Calculated properties

hybrid DFT (HSE06) predicts that Ga on the Si site (Ga_Si) in beta-Si3N4 in P63/m has a nearest-neighbour Ga–N distance, charge state 0 of 1.85 Å and a Δr(Ga) from the lattice site, q = 0 of 0.10 Å.